crystal & space group & system & theory & remark & E − E(P4/mmm ordering) [meV atom⁻¹] \\
\hline
cubic La$_{2}$SbSe & Fd$\bar{3}$m, no. 227 & - & TM & doubtful: it includes the strain energy of another functional's geometry & -14.93 \\
Ni9ZnSb2 & I4/mmm & I4/mmm order with 67% unlike pairs & r2SCAN+rVV10 & doubtful: it includes the strain energy of another functional's geometry & 7.712 \\
tetragonal Sc$_{3}$HfAg$_{4}$ & I4/mmm, no. 139 & I4/mmm atomic arrangement with 50% mixed pairs & HSE06 hybrid DFT & doubtful: it includes the strain energy of another functional's geometry & 0.180 \\
tetragonal Pb$_{3}$CdSe$_{4}$ & I4/mmm, no. 139 & I4/mmm ordered phase & HSE06 hybrid DFT & doubtful: it includes the strain energy of another functional's geometry & 4.158 \\
ordered PbS$_{0.25}$Se$_{0.25}$Te$_{0.5}$ & Imm2 & - & LAK & doubtful: it includes the strain energy of another functional's geometry & -19.72 \\
tetragonal Ir$_{3}$CuAl$_{4}$ & I4/mmm, no. 139 & I4/mmm atomic arrangement with 42% mixed pairs & DFT-LDA & doubtful: it includes the strain energy of another functional's geometry & 5.292 \\
tetragonal Ti$_{2}$RuNi$_{2}$Si$_{5}$ & P4mm, no. 99 & - & HSE06 hybrid DFT & doubtful: it includes the strain energy of another functional's geometry & -6.571 \\
ScAu6Zn & Cm & - & HSE12s & doubtful: it includes the strain energy of another functional's geometry & 0.386 \\
CaPd6Bi & Cmmm & Cmmm order & HSE06 hybrid DFT & doubtful: it includes the strain energy of another functional's geometry & -16.38 \\
rhombohedral ordered In$_{0.5}$Ga$_{0.5}$Se & R$\bar{3}$m, no. 166 & - & r2SCAN-L & doubtful: it includes the strain energy of another functional's geometry & -30.48 \\
cubic KAcCl$_{4}$ & Fd$\bar{3}$m, no. 227 & - & DFT (PBEsol) & - & 40.14 \\
tetragonal Nb$_{3}$W$_{4}$Mo & I4/mmm, no. 139 & I4/mmm atomic arrangement with 50% mixed pairs & DFT-LDA & doubtful: it includes the strain energy of another functional's geometry & -1.923 \\
rhombohedral CaSnS$_{2}$ & R$\bar{3}$m, no. 166 & - & HSE06 hybrid DFT & doubtful: it includes the strain energy of another functional's geometry & 42.28 \\
Co3Ga2Al & I4/mmm & I4/mmm order with 56% unlike pairs & WC & doubtful: it includes the strain energy of another functional's geometry & 0.332 \\
FrCsPtH2 & I4mm & - & HSE06 hybrid DFT & - & -0.187 \\
rhombohedral ordered In$_{0.5}$Ga$_{0.5}$As & R$\bar{3}$m, no. 166 & - & HSE06 hybrid DFT & doubtful: it includes the strain energy of another functional's geometry & -30.53 \\
tetragonal Sc$_{3}$IrZn$_{2}$ & I4/mmm, no. 139 & I4/mmm atomic arrangement with 56% mixed pairs & MS1 & doubtful: it includes the strain energy of another functional's geometry & -15.20 \\
orthorhombic Ca$_{3}$PbSe$_{4}$ & Imma, no. 74 & - & TM & doubtful: it includes the strain energy of another functional's geometry & -0.075 \\
cubic ordered PbSe$_{0.5}$Te$_{0.5}$ & Fd$\bar{3}$m, no. 227 & - & MACE-MPA-0 (machine-learned potential) & - & -29.82 \\
orthorhombic HfZr$_{6}$In & Amm2, no. 38 & - & N12 & doubtful: it includes the strain energy of another functional's geometry & 11.01 \\
tetragonal Co$_{3}$GaAl$_{2}$ & I4/mmm, no. 139 & I4/mmm atomic arrangement with 56% mixed pairs & SevenNet-0 (machine-learned potential) & - & 1.741 \\
tetragonal Hf$_{3}$Ru$_{2}$Ni & I4/mmm, no. 139 & I4/mmm atomic arrangement with 56% mixed pairs & HSE06 hybrid DFT & doubtful: it includes the strain energy of another functional's geometry & 2.909 \\
CrPd9Au2 & I4/mmm & I4/mmm order with 67% unlike pairs & mBEEF & doubtful: it includes the strain energy of another functional's geometry & 8.191 \\
rhombohedral AuAgSn$_{4}$ & R$\bar{3}$m, no. 166 & - & DFT (PBEsol) & doubtful: the cells may differ in a second way, such as a distortion that only some of them made, so their differences needn't come from the stated change & -2.833 \\
tetragonal HfMn$_{2}$AsP & P4/nmm, no. 129 & - & PBEsol+SOC & doubtful: it includes the strain energy of another functional's geometry & 20.68 \\
TiPt9Cu2 & I4/mmm & I4/mmm order with 56% unlike pairs & MACE-MPA-0 (machine-learned potential) & - & -2.285 \\
orthorhombic ZrNbZn$_{6}$ & Amm2, no. 38 & - & HISS & doubtful: it includes the strain energy of another functional's geometry & 2.473 \\
SrLa3Mg4 & I41/amd & - & vdW-DF-cx & doubtful: it includes the strain energy of another functional's geometry & -1.426 \\
orthorhombic Cu$_{2}$PtNiAl$_{4}$ & Imma, no. 74 & - & optPBE-vdW & doubtful: it includes the strain energy of another functional's geometry & -6.718 \\
Pd6AlSb & Amm2 & - & N12 & doubtful: it includes the strain energy of another functional's geometry & 2.417 \\